First-principles data

1. Sr2IrZn3 [Fmmm]: r2SCAN meta-GGA 5d orbital population per Ir atom (occupied states) 8.8, band center ε_5d − E$_{F}$ of occupied Ir states -1.88 eV, 3d orbital population per Zn atom (occupied states) 10, band center ε_3d − E$_{F}$ of occupied Zn states -7.44 eV
2. monoclinic AgF$_{5}$Ge [C2/c, #15]: r2SCAN meta-GGA 4d orbital population per Ag atom (occupied states) 10, mean energy of the filled silver 4d states measured from the valence band edge -0.47 eV, 4s orbital population per Ge atom (occupied states) 0.5, mean energy of the filled germanium 4s states measured from the valence band edge -9.35 eV, 4p orbital population per Ge atom (occupied states) 0.7, mean energy of the filled germanium 4p states measured from the valence band edge -6.41 eV